Formula; Symmetry; Case; Functional; Remark; Result
CdCu2GeSe3Te; Cm; F incorporated on the Se sublattice (F_{Se}), Wyckoff 2a (0.89, 0, 0.75), at the chemical potential limit that most favors the defect; r2SCAN+rVV10 with HSE06 band edges; -; "defect formation energy ΔHD,q (q = +1, EF = EV) 1.05 eV; defect formation energy ΔHD,q (q = -1, EF = EV) 1.93 eV"
zinc blende indium arsenide; F-43m; interstitial Mg (Mg_{i}); r2SCAN+rVV10 with HSE06 band edges; further charges may be stable; "charge-state transition level (2+/+) referenced to the VBM 0.41 eV; charge-state transition level (2+/+) under the CBM 0.01 eV; charge-state transition level (+/0) referenced to the VBM 0.42 eV; charge-state transition level (+/0) under the CBM 0.00 eV"
MnO12V5; C2; (100)-oriented surface, terminated by 3 O, with O, 2 V and 2 O beneath; DFT (r2SCAN); -; isotropic surface stress f (tensile positive) -0.1 N/m
CdSe8Zn7; F-43m; Li incorporated on the Zn sublattice (Li_{Zn}), Wyckoff position 4b at (0.5, 0.5, 0.5); hybrid DFT (HSE06); -; "charge-state transition level (0/−) referenced to the VBM 0.12 eV; charge-state transition level (0/−) under the CBM 2.09 eV"
Ca3In3IrSn2; P-62m; (10-10)-oriented surface, Ca-terminated, with Sn beneath; DFT (r2SCAN); -; outward relaxation of surface Ca atoms relative to the slab center -0.09 Å
Na2PtSe2; Cmc21; (010) surface, ending in Se over Na, from the bulk band edges; hybrid DFT (HSE06); -; electron affinity (EA) 3.47 eV
ScAlO3 perovskite; Pnma; (001) surface, ending in O over 2 O and Sc; DFT (r2SCAN); -; outward relaxation of surface O atoms relative to the slab center -1.12 Å
zinc blende gallium arsenide; -; pair made of Se incorporated on the As sublattice and N incorporated on the As sublattice (Se_{As}–N_{As}); DFT (r2SCAN); -; relative energy of the most stable configuration found at 5.67 Å separation (q = +1, closest pair set to zero) -0.01 eV